Computed values

formula	space group	system	functional	remark	result
amorphous mixed oxide of indium, gallium and zinc in the atomic proportions 1:2:1	-	O atom (bonded to 1 In and 2 Ga at 1.91 to 2.15 Å), pristine, quenched model 8	LAK on r2SCAN geometries	such values missed their lab check; a learned potential made the glass	electric quadrupole coupling constant C_Q of the O-17 nucleus 6.36 MHz
HfZrO4	Pc	Mg on Hf's site next to N on O's site, polar orthorhombic phase, Hf and Zr in alternate (001) planes, charge +2, at a 3-fold site of O, C1 symmetry	RPBE at r2SCAN's lattice	-	average distance between the defect N atom and 2 neighboring O atoms 1.369 Å
gaseous MeOCH2CH2OMe	-	name: 1,2-dimethoxyethane	G0W0@ωB97X-D3(BJ)//ωB97X-D3(BJ)	not checked against measurements	binding energy of occupied level 14 counted down from the HOMO, degenerate levels counted once 20.3 eV; binding energy of occupied level 15 counted down from the HOMO, degenerate levels counted once 21.5 eV; binding energy of occupied level 16 counted down from the HOMO, degenerate levels counted once 22.8 eV; binding energy of occupied level 17 counted down from the HOMO, degenerate levels counted once 24.7 eV; binding energy of occupied level 18 counted down from the HOMO, degenerate levels counted once 32.0 eV
amorphous SiO2 with 4.1 OH/nm²	-	reaction O-H* + O-Fe(iPr-amd)* → (O)2Fe* + HiPr-amd (later ligand exchange; following O-H* + Fe(iPr-amd)2 → O-Fe(iPr-amd)* + HiPr-amd; the grafted Fe is bonded to one O of the surface; iPr-amd = N,N'-diisopropylacetamidinato), 1.45 nm² surface cell	r2SCAN+rVV10	not checked against measurements; may be largely strain; one patch of a glass that a learned potential made	ΔE to the non-interacting products (reaction energy) 1.47 eV; reaction energy with products still adsorbed -0.88 eV; product desorption energy 2.35 eV